With DFT-r2SCAN, we obtain for a neutral O vacancy in MgIn3Ru4O16 (P2) (O-rich) a formation enthalpy of 1.9 eV.
With DFT-r2SCAN, we obtain for a (212) slab of tetragonal Hf-Ni-Rh compound HfNiRh2 (P4/mmm) a γ_surf of 2.5 J/m2.
Calculations on triclinic manganese iron oxide Mn17Fe13O40 (P-1) with r2SCAN+U yield a magnetic moment per atom of 0.2 Bohr magnetons per atom.
With RPBE, we obtain for a (11-20) slab of trigonal strontium gallium arsenide SrGaAs (P3m1) a nitrogen adsorption energy calculated with the RPBE functional of 0.98 eV.
With DFT-r2SCAN, we obtain for orthorhombic Ga1 Mg2 N4 Sb1 (Pmn2_1) a heat of formation of -0.6 eV/atom.
With r2SCAN+rVV10, we obtain for orthorhombic Cl1 Cr1 S1 (Pmmn) a cell volume per atom of 20 Å3/atom.
With DFT-HSE06, we obtain for CaNbF6 (R-3m) (remark: the magnetic order is undecided) a magnetic moment per atom of 0.1 Bohr magnetons per atom.
With DFT-r2SCAN, we obtain for a (201) slab of orthorhombic strontium lanthanum aluminum oxide SrLaAl3O7 (Cmm2) a γ_surf of 1.4 J/m2.
Calculations on monoclinic iridium antimonide IrSb2 (P2_1/c) with DFT-HSE06 yield a calculated E_g (direct) of 1.07 eV.
With DFT-r2SCAN, we obtain for Sc7ZrN8 (Fm-3m) a crystallographic density D_x of 4.70 g/cm^3, a formation energy ΔE_cp relative to the most competing phases of -3 meV per atom, an E_coh of 6.69 eV/atom and a density of states at the Fermi level of 0.11 per eV per atom.
Calculations on cubic H1 O1 Sm1 (F-43m) with DFT-r2SCAN yield a heat of formation of -2.4 eV/atom.
Calculations on Mn6Co5Ga (P3m1) with DFT-r2SCAN yield a max. atomic moment of 3.31 Bohr magnetons, a magnetization of 1.51 T, a spin polarization ratio at the Fermi energy (absolute value) of 46 % and a min(E_non-FM) − E_FM of -114 meV per magnetic atom.